First-principles data

LAK predicts that Ti4BiN2S in P-6m2 has a DOS near EF (about ±0.4 eV) of 0.491 states/eV per atom.
TPSS gives a Zn-on-Ga substitution (10-fold site) in CaAg6Ga4 in P-6m2 (doped with 25% zinc) a DOS near EF (about ±0.4 eV) of 0.354 states/eV per atom.